r²SCAN run on In2O6TiZn in R3 finished: modulus of elasticity in shear = 70 GPa, E = 185 GPa
r²SCAN run on Pt7Zn in Fm-3m finished: modulus of elasticity in shear = 69 GPa, E = 189 GPa
r²SCAN run on Al3In2O12Y3 in Ia-3d finished: modulus of elasticity in shear = 81 GPa, E = 210 GPa
r2SCAN+rVV10 run on Cs2HfSe3 in Cmcm finished: modulus of elasticity in shear = 10 GPa, E = 26 GPa
r2SCAN+rVV10 run on CF2O4S in Cmm2 finished: modulus of elasticity in shear = 7 GPa, E = 17 GPa
r²SCAN run on Fe3Pt in P4/mbm finished: modulus of elasticity in shear = 31 GPa, E = 89 GPa
r²SCAN run on CoNi2B3 in Cmcm finished: modulus of elasticity in shear = 136 GPa, E = 352 GPa
r²SCAN run on LuHfO3Br in P21/c finished: modulus of elasticity in shear = 30 GPa, E = 75 GPa
r2SCAN+D4 run on CuGaAlO3(OH) in Pmn21 finished: modulus of elasticity in shear = 68 GPa, E = 177 GPa
r2SCAN+rVV10 run on Hg3Re4Ti5 in P4/mmm finished: modulus of elasticity in shear = 33 GPa, E = 92 GPa
r²SCAN run on Zr2ZnSi2 in Pmmn finished: modulus of elasticity in shear = 66 GPa, E = 166 GPa
r2SCAN+rVV10 run on YGeTe in P-3m1, no spin finished: modulus of elasticity in shear = 13.2 GPa, E = 35 GPa
r2SCAN+U run on BiLaO3 in P4/nmm finished: modulus of elasticity in shear = 31 GPa, E = 76 GPa
r2SCAN+rVV10 run on Ac2GaN3 in C2/c finished: modulus of elasticity in shear = 63 GPa, E = 162 GPa
r²SCAN run on LiIr2Sn2Ge2 in R-3m finished: modulus of elasticity in shear = 36 GPa, E = 99 GPa
r²SCAN run on Sr3Sc2O6 in I4/mmm finished: modulus of elasticity in shear = 55 GPa, E = 141 GPa
r²SCAN run on CsBaSr2Ge4 in Pmmn finished: modulus of elasticity in shear = 19 GPa, E = 46 GPa
r²SCAN run on As2CsGe2Ir4Ni2Si2Sr2 in I4/mmm finished: modulus of elasticity in shear = 49 GPa, E = 120 GPa
r²SCAN run on AsBePSn in Cc finished: modulus of elasticity in shear = 51 GPa, E = 124 GPa
r2SCAN+U run on CuMn2AlO6 in C2/m finished: modulus of elasticity in shear = 38 GPa, E = 99 GPa
r²SCAN run on ZrZnGa22As24 in I-4m2 finished: modulus of elasticity in shear = 42 GPa, E = 105 GPa
r²SCAN run on Ir3O14Sn4 in Cmmm finished: modulus of elasticity in shear = 100 GPa, E = 263 GPa
r²SCAN run on Ca2AlZr3N4 in P63/mmc finished: modulus of elasticity in shear = 75 GPa, E = 190 GPa
r²SCAN run on Al3C8V12 in P63/mcm finished: modulus of elasticity in shear = 160 GPa, E = 383 GPa